First-principles data

Compound; Case; Functional; Remark; Result
near-interface Ga dangling bond backed by three N, SiO2 on the polar faces of Al0.25Ga0.75N; within Al0.25Ga0.75N at 0.5 Å from interface 1, formed by SiO2 and the metal-polar (0001) surface of Al0.25Ga0.75N; HSE06; one site in one model; "net spin magnetic moment in charge state +1 0.00 Bohr magnetons; minimum bond length at the Ga atom (Ga–N bond), charge state +1 1.927 Å; IAO charge on the gallium atom (q = +1) 0.98 e"
N-decorated O vacancy near the interface of amorphous Al2O3 on amorphous InGa3Zn2O8; in the amorphous Al2O3, 5.2 Å away from interface 1; HSE06; one site in one model; "net spin magnetic moment in charge state +2 1 Bohr magnetons; minimum bond length at the N atom (N–O bond), charge state +2 1.34 Å; IAO charge on the nitrogen atom (q = +2) -0.35 e; peak single-atom spin from Hirshfeld population analysis, on N, in the +2 charge state 0.58 Bohr magnetons"
P on Se's site in free-standing monolayer InSe; -; HSE06; such sites, shapes and spins missed their lab check; "total magnetic moment (spin only) in charge state +1 0.0 Bohr magnetons; d_min(P–In) in charge state +1 2.45 Å; q_Bader(P), charge state +1 -0.97 e; total magnetic moment (spin only) in charge state 0 1 Bohr magnetons; d_min(P–In) in charge state 0 2.53 Å; q_Bader(P), charge state 0 -0.72 e"
missing N atom near the SiO2-on-Si3N4 interface; 1.8 Å from interface 1 in a-Si3N4, coordinated by 3 Si; HSE06; one site in one model; "net spin magnetic moment in charge state -1 0.00 Bohr magnetons; d_min(Si–Si) across the vacancy, q = -1 2.49 Å"
N vacancy near the heterointerface of Al0.25Ga0.75N grown pseudomorphically on GaN(0001); 1.6 Å into GaN from interface 1, Ga-polarity (0001) face of GaN touching Al0.25Ga0.75N, 4 bonds to Ga; HSE06; one site in one model; "net spin magnetic moment in charge state -1 0.00 Bohr magnetons; d_min(Ga–Ga) across the vacancy, q = -1 2.67 Å"
interstitial O atom in the vicinity of the a-Al2O3/a-InGaZnO4 interface; 0.8 Å into the amorphous InGaZnO4 from interface 1, bonded to 1 O at charge +2, bonded to 1 Al + 1 Ga + 1 Zn at charge -2; HSE06; "one site in one model; the defect moves or rebonds away from this site"; "net spin magnetic moment in charge state -2 0.00 Bohr magnetons; minimum bond length at the O atom (O–Al bond), charge state -2 1.789 Å; IAO charge on the oxygen atom (q = -2) -0.96 e"
V_O+2F near the interface of a-SiO2 on a-InGaZnO4 (model 2); in the amorphous InGaZnO4, 3.2 Å away from interface 1; HSE06; one site in one model; net spin magnetic moment in charge state 0 0.00 Bohr magnetons
C vacancy near the interface of SiO2 on 4H-SiC(11-20); 4-fold Si-coordinated site in 4H-SiC, 3.8 Å away from interface 2; HSE06; one site in one model; "net spin magnetic moment in charge state 0 0.00 Bohr magnetons; d_min(Si–Si) across the vacancy, q = 0 2.42 Å"
Al on In's site with added H near the interface of amorphous Al2O3 on amorphous In3GaZn2O8; 2.3 Å into the amorphous In3GaZn2O8 from interface 1; HSE06; one site in one model; net spin magnetic moment in charge state +1 0.00 Bohr magnetons
N dangling bond (backed by two Si) near the interface of Si3N4 on Si(001); in the amorphous Si3N4, 0.1 Å away from interface 2; HSE06; one site in one model; "net spin magnetic moment in charge state -1 0.00 Bohr magnetons; minimum bond length at the N atom (N–Si bond), charge state -1 1.634 Å; IAO charge on the nitrogen atom (q = -1) -1.14 e"
S adatom defect in free-standing monolayer GaS; -; HSE06; "the same atoms are lower as another defect; such sites, shapes and spins missed their lab check"; "total magnetic moment (spin only) in charge state +2 0.0 Bohr magnetons; total magnetic moment (spin only) in charge state +1 1 Bohr magnetons; total magnetic moment (spin only) in charge state 0 0.0 Bohr magnetons; total magnetic moment (spin only) in charge state -1 1 Bohr magnetons; total magnetic moment (spin only) in charge state -2 0.0 Bohr magnetons"
a regular Si-Si bond with added H near the interface of SiO2 on Si(001) (model 2); 1.9 Å into the Si from interface 1; HSE06; one site in one model; "net spin magnetic moment in charge state +1 0.00 Bohr magnetons; minimum bond length at the H atom (H–Si bond), charge state +1 1.63 Å; IAO charge on the hydrogen atom (q = +1) -0.19 e"
substitutional defect Pt_Se in an unsupported 2H-WSe2 sheet one monolayer thick; -; HSE06; such sites, shapes and spins missed their lab check; "total magnetic moment (spin only) in charge state 0 0.0 Bohr magnetons; d_min(Pt–W) in charge state 0 2.62 Å; q_Bader(Pt), charge state 0 -0.55 e; total magnetic moment (spin only) in charge state -1 1 Bohr magnetons; d_min(Pt–W) in charge state -1 2.58 Å; q_Bader(Pt), charge state -1 -0.62 e"
interstitial hydrogen close to the interface of m-ZrO2(001) with amorphous SiO2; inside the monoclinic ZrO2 layer, 4.7 Å away from interface 1, 1-fold coordinated by O at charge +1 and 3-fold by Zr at charge -1; HSE06; "one site in one model; the H stays a proton, with its electrons on the stack's own atoms"; "net spin magnetic moment in charge state 0 1 Bohr magnetons; minimum bond length at the H atom (H–O bond), charge state 0 0.964 Å; IAO charge on the hydrogen atom (q = 0) 0.37 e; peak single-atom spin from Hirshfeld population analysis, on Zr, in the 0 charge state 0.33 Bohr magnetons"
substitutional defect Si_Se in an unsupported 2H-MoSe2 sheet one monolayer thick; -; HSE06; such sites, shapes and spins missed their lab check; "total magnetic moment (spin only) in charge state -1 1 Bohr magnetons; d_min(Si–Mo) in charge state -1 2.45 Å; q_Bader(Si), charge state -1 0.17 e"
O vacancy near the interface of HfO2 on SiO2 on Si(001); 1.6 Å from interface 2 (first SiO2/HfO2 interface), on the a-HfO2 side, 3 Hf in the site's coordination shell; HSE06; one site in one model; "net spin magnetic moment in charge state -1 1 Bohr magnetons; d_min(Hf–Hf) across the vacancy, q = -1 3.16 Å; peak single-atom spin from Hirshfeld population analysis, on Hf, in the -1 charge state 0.33 Bohr magnetons"
As on Ga's site with added H near the interface of Al2O3 on As-terminated In0.5Ga0.5As(001); 8.3 Å into the In0.5Ga0.5As from its upper (001) interface with Al2O3, arsenic-terminated (interface 1); HSE06; "one site in one model; the passivant doesn't stay bonded at the defect"; net spin magnetic moment in charge state +1 0.00 Bohr magnetons
O vacancy near the interface of Hf0.5Zr0.5O2 on SiO2 on Si(001); 0.9 Å into the amorphous Hf0.5Zr0.5O2 from interface 3, the second interface of SiO2 with Hf0.5Zr0.5O2, at a site bonded to 1 Si + 2 Zr; HSE06; one site in one model; "net spin magnetic moment in charge state +2 0.00 Bohr magnetons; d_min(Zr–Zr) across the vacancy, q = +2 3.74 Å"
an adatom of K on free-standing monolayer 2H-MoS2; -; HSE06; "a carrier spreads over the cell; such sites, shapes and spins missed their lab check"; "total magnetic moment (spin only) in charge state 0 1 Bohr magnetons; d_min(K–S) in charge state 0 3.13 Å; vertical height of K above the outermost atomic layer of the monolayer, charge state 0 2.51 Å; q_Bader(K), charge state 0 0.91 e"
an O vacancy near the interface of amorphous HfO2 on amorphous Al2O3; 0.5 Å into the amorphous Al2O3 from interface 2, at a site bonded to 2 Al + 1 Hf; HSE06; one site in one model; "net spin magnetic moment in charge state -2 0.00 Bohr magnetons; shortest Al–Hf separation across the vacancy, charge state -2 3.09 Å"
V_N near the interfaces of Si3N4 on polar-terminated GaN; GaN side of interface 2, the N-face (000-1) of GaN facing Si3N4, 6.0 Å in, 4 Ga neighbours; HSE06; one site in one model; "net spin magnetic moment in charge state +3 0.00 Bohr magnetons; d_min(Ga–Ga) across the vacancy, q = +3 3.87 Å"
tin interstitial embedded in the layer of an unsupported 1T-SnS2 monolayer; -; HSE06; "the same atoms are lower as another defect; such sites, shapes and spins missed their lab check"; "total magnetic moment (spin only) in charge state +2 0.0 Bohr magnetons; total magnetic moment (spin only) in charge state +1 1 Bohr magnetons; total magnetic moment (spin only) in charge state 0 0.0 Bohr magnetons; total magnetic moment (spin only) in charge state -1 1 Bohr magnetons; total magnetic moment (spin only) in charge state -2 0.0 Bohr magnetons"
interstitial H atom in the vicinity of the a-Hf0.5Zr0.5O2/a-SiO2 interface; depth of 4.5 Å in amorphous Hf0.5Zr0.5O2 from interface 1, 1 O neighbor(s) in charge state +2, 1 Hf and 1 Zr neighbor(s) in charge state -2; HSE06; one site in one model; "net spin magnetic moment in charge state -2 1 Bohr magnetons; minimum bond length at the H atom (H–Zr bond), charge state -2 1.942 Å; IAO charge on the hydrogen atom (q = -2) -0.30 e; peak single-atom spin from Hirshfeld population analysis, on Zr, in the -2 charge state 0.64 Bohr magnetons"
Si dangling bond (backed by two N and one O) with P in place of the Si near the interface of Si4O5N2 on Si(001); in the amorphous Si4O5N2, 1.9 Å away from interface 1; HSE06; one site in one model; "net spin magnetic moment in charge state 0 0.00 Bohr magnetons; minimum bond length at the P atom (P–O bond), charge state 0 1.614 Å; IAO charge on the phosphorus atom (q = 0) 1.11 e"